DFT-r2SCAN gives Ni2PdSi2 in C2/m a plasma frequency of 3.58 eV, a rms Fermi velocity of 4.66 ×10⁵ m/s, a resistivity times mean free path of 18.9 ×10⁻¹⁶ Ω m², a lowest plasma frequency of 2.95 eV, a highest plasma frequency of 4.00 eV and a resistivity times mean free path along best axis of 16.2 ×10⁻¹⁶ Ω m². DFT-r2SCAN gives ScHf4Co5 in P4/mmm a formation energy of -0.41 eV/atom. DFT-r2SCAN gives RhPd2Ga3 in P4/mmm a volume of 14.2 Å³/atom. DFT-r2SCAN predicts that Ba3Eu2Si2N6 in C2/c has a site moments (Eu) of 6.56 μB. r²SCAN+SOC gives Ca2Mn2C2N in C2/m a magnetic anisotropy constant of 0.82 MJ/m³ and a magnetic anisotropy energy of 0.24 meV per magnetic atom. DFT-r2SCAN predicts that Ca2Ir2Ge2B in C2/m has an interband ε2 (3 eV) of 13 and an interband ε2 (5 eV) of 7.9. DFT-HSE06 predicts that CuPtCl6 in C2/m has a sizes of the largest moments within atomic spheres (Cu) of 0.66 μB. DFT-HSE06 predicts that Ba2ThCd2Sb4 in C2/m has a theoretical least direct gap of 0.44 eV, a theoretical band gap with spin-orbit coupling of 0.22 eV and a theoretical least direct gap with spin-orbit coupling of 0.25 eV. DFT-r2SCAN predicts that beta-SrSi2 in I4_1/amd has a states at the Fermi level per eV per atom of its element (Sr 4d) of 0.20 and a states at the Fermi level per eV per atom of its element (Si 3p) of 0.23. DFT-r2SCAN gives RhPtAuIn in F-43m a permittivity at 633 nm (ε1) of -2.7 and a permittivity at 633 nm (ε2) of 19. r²SCAN+rVV10 gives Tl2RuCl4F2 in C2/m a nearest neighbours (Ru–F) of 1.89 Å, a nearest neighbours (Ru–Cl) of 2.35 Å and a nearest neighbours (Tl–F) of 2.90 Å. DFT-r2SCAN gives Sr2AuGa3Ge4 in P-4m2 a unscreened plasma energy of free electrons of 5.24 eV, a least unscreened plasma energy over polarisations of 1.71 eV, a lowest plasmon of 13.40 eV, a sunlight absorbed by an opaque piece of 39 %, a daylight through a 10 nm film of 20 % and a width of hyperbolic range of 0.36 eV.